Simulation summary

crystal; symmetry; case; method; remark; result
cesium titanium bromide (CsTiBr3); No. 194; under biaxial strain of +3% in the (0001) plane, other dimensions fixed; PW91; doubtful: the k-mesh, or the interpolation on it, may be too coarse; largest local magnetic moment (spin contribution) 1.250 μB
rubidium cobalt oxide (Rb6Co2O5); No. 136; -; PBE+U; -; largest local magnetic moment (spin contribution) 2.520 μB
Pb3SnRu2O9; P4/mmm; +0.5% biaxial strain in the (110) plane; DFT-PBEsol; -; "largest local magnetic moment (spin contribution) 1.222 μB; elastic strain energy 0.512 meV per atom; ⟨σ∥⟩ (tension positive) 1.409 GPa"
ordered Na0.5Li0.5CrF4; No. 71; -; DFT-PBEsol; -; largest local magnetic moment (spin contribution) 2.315 μB
chromium tribromide; -; isolated sheet; HSEsol; -; largest local magnetic moment (spin contribution) 3.071 μB
HfTi2VO8; Pm; +0.8% uniaxial strain along [100]; DFT-r2SCAN; -; "largest local magnetic moment (spin contribution) 0.784 μB; elastic strain energy 0.311 meV per atom; uniaxial stress σ (positive in tension) 1.226 GPa"
CdMnSeTe; No. 160; uniaxial [0001] strain of +1%; SCAN; not the ground state; largest local magnetic moment (spin contribution) 4.445 μB
silver zinc iron fluoride (AgZnFeF6); No. 150; -; DFT-r2SCAN; -; largest local magnetic moment (spin contribution) 4.270 μB